| crystal | symmetry | case | functional | remark | result |
|---|---|---|---|---|---|
| Co₂Fe₃Mn₃Pt₂ | P4mm, No. 99 | - | BEEF-vdW | doubtful: it relaxed to a cell whose proportions differ from the given one's by over 8% | volume 13.1 Å³ per atom |
| AgAu₃In₅ | I4̄m2, No. 119 | - | LDA | - | density of states within about 0.2 eV of the Fermi level 0.323 states/eV per atom |
| CoNbSe₂ | P4̄m2, No. 115 | +3.6% biaxial strain parallel to (001) | rVV10+SOC | - | net magnetic moment 0.11 μB per atom |
| Na₂SSe | P6₃mc, No. 186 | -0.8% biaxial strain parallel to (101̄0) | GLLB-SC | doubtful | hole mass (harmonic mean over directions) 1.046 m_e |